| Compound | Symmetry | Case | Theory | ΔE_f [eV] |
|---|---|---|---|---|
| ordered In₀.₂₅Ga₀.₇₅N | P4̄m2 | neutral missing indium atom, 32-atom cell, from the pure elements | MACE-MPA-0 (machine-learned potential) | 4.95 |